formula & symmetry & case & functional & optical dielectric constant (AMSET input) \\
\hline
Ag$_{2}$AlBS$_{4}$ & I-4, No. 82 & - & perturbation theory (r²SCAN) & 6.1 \\
Ag2Ga2Te3S & C2 & temperature: 600, bands: hse06, carriers: holes, doping: 19 & perturbation theory (r²SCAN) & 9.0 \\
CdCu$_{2}$S$_{3}$SeSi & Cm, No. 8 & - & perturbation theory (r²SCAN) & 7.2 \\
P$_{4}$Sr$_{3}$ & Fdd2, No. 43 & - & perturbation theory (r²SCAN) & 8.2 \\
spinel GeMg$_{2}$O$_{4}$ & - & - & perturbation theory (r²SCAN) & 3.2 \\
K$_{2}$SnTe$_{4}$Zn & I-42m, No. 121 & - & perturbation theory (r²SCAN) & 7.3 \\
Cd$_{2}$HgMgS$_{4}$ & I-42m, No. 121 & - & perturbation theory (r²SCAN) & 5.5 \\
AgInS$_{3}$Zn & Cm, No. 8 & - & perturbation theory (r²SCAN) & 6.3 \\
AlCuSSe & I2$_{1}$2$_{1}$2$_{1}$, No. 24 & - & perturbation theory (r²SCAN) & 6.5 \\
CdCuGaS$_{3}$ & Cm, No. 8 & - & perturbation theory (r²SCAN) & 7.1 \\
O$_{6}$ScY$_{3}$ & R3, No. 146 & temperature: 600, bands: hse06, carriers: holes, doping: 19 & perturbation theory (r²SCAN) & 4.0 \\
CsPN2 & C2/c & - & perturbation theory (r²SCAN) & 3.1 \\
GaSbS4 & P2/m & - & perturbation theory (r²SCAN) & 7.9 \\
ZnAl2Se2S2 & C2 & - & perturbation theory (r²SCAN) & 5.2 \\
BaIn$_{2}$Sb$_{4}$ & Pnma, No. 62 & temperature: 900, bands: hse06, carriers: holes, doping: 19 & perturbation theory (r²SCAN) & 19.7 \\
AlCuHg$_{2}$Te$_{4}$ & I-4, No. 82 & temperature: 300, bands: hse06, carriers: electrons, doping: 19 & perturbation theory (r²SCAN) & 11.4 \\
CdI2-type Se$_{2}$Sn & - & - & perturbation theory (r²SCAN) & 9.2 \\
AgHg2AlTe4 & I-42m & temperature: 300, bands: hse06, carriers: electrons, doping: 19 & perturbation theory (r²SCAN) & 10.6 \\
In$_{4}$S$_{3}$ & Pnnm, No. 58 & temperature: 300, bands: hse06, carriers: holes, doping: 19 & perturbation theory (r²SCAN) & 10.5 \\
AgInS$_{4}$Sn & Imma, No. 74 & - & perturbation theory (r²SCAN) & 7.5 \\
KSi & I4$_{1}$/acd, No. 142 & - & perturbation theory (r²SCAN) & 6.2 \\
Cd$_{3}$Cu$_{2}$O$_{16}$P$_{4}$ & P1, No. 1 & - & perturbation theory (r²SCAN+U) & 4.5 \\
Ge$_{3}$O$_{8}$Zn$_{2}$ & P4$_{3}$32, No. 212 & - & perturbation theory (r²SCAN) & 3.7 \\
AlIn$_{3}$P$_{4}$ & I-42m, No. 121 & temperature: 900, bands: hse06, carriers: electrons, doping: 19 & perturbation theory (r²SCAN) & 8.9 \\